{"compound": "amorphous InGaZnO4", "system": "In atom (bonded to 5 O; 2.62 Å from the defect) at interstitial H (charge -1; as a hydroxyl; nearest metals Ga at 2.3 Å, Ga at 2.4 Å, Zn at 2.4 Å, In at 2.6 Å and Zn at 2.7 Å)", "method": "LAK on r2SCAN geometries", "remark": "such values missed their lab check, which had only other elements; a learned potential made the glass; it may ionize in a larger cell; metals trap two of the electrons, and in HSE06 such forms are almost never as stable as charge +1; includes a lasting rearrangement of the glass", "quadrupole coupling C_Q of ¹¹⁵In [MHz]": 215}